With HSE06, we obtain for the point defect Co$_{\mathrm{Mn}}$ in V-Mo-Mn compound VMoMn$_{4}$ in F$\bar{4}$3m (1-in-16 replacement) (remark: doubtful: it includes the strain energy of another functional's geometry) a substitution energy of -0.82 eV.

With WC, we obtain for the point defect Hg$_{\mathrm{Cu}}$ in 3R delafossite YCuO$_{2}$ (1-in-7 replacement) (remark: doubtful: it includes the strain energy of another functional's geometry) a substitution energy of 1.24 eV.

Calculations on the point defect Mn$_{\mathrm{Mo}}$ in Zr-Mo-Zn compound ZrMoZn$_{4}$ in F$\bar{4}$3m (1-in-4 replacement) with HSE06 yield a substitution energy of -0.57 eV.

With r2SCAN, we obtain for the point defect Y$_{\mathrm{Sn}}$ in copper zinc tin sulfide (Cu$_{2}$ZnSnS$_{4}$) in I$\bar{4}$2m (1-in-4 replacement) a substitution energy of -3.30 eV.